Calculated properties

formula, symmetry, system, functional, result
orthorhombic BeCdSe2, Pna2_1, 300 K, DFT-r2SCAN, "phononic part of the thermal conductivity for heat flow along the crystallographic a axis 6.1 W/m·K; b-axis lattice thermal conductivity 7.1 W/m·K; κ_L,c 6.7 W/m·K"
rhombohedral Ag4GeP10, R3m, 300 K, DFT-r2SCAN, cubic force at classical thermal amplitudes (% of harmonic) 17; percentage contribution of four-phonon processes to the scattering of heat-carrying phonons 12; tunnelling contribution as a percentage of thermal conductivity 8